{"formula": "bare hexagonal La2O3(0001)", "case": "Cl atom (bonded to 3 La of the surface) of reacted Si2Cl6 (split into Cl4Si2 (on La and O) and 2 × Cl (on La)), coverage 0.83 per nm²", "xc": "r2SCAN+rVV10", "remark": "other products may be lower", "shortest bond length Cl-La (to the surface) [Å]": 3.01, "longest bond length Cl-La (to the surface) [Å]": 3.26, "height above the adsorbate-free surface's top heavy atom [Å]": 1.6}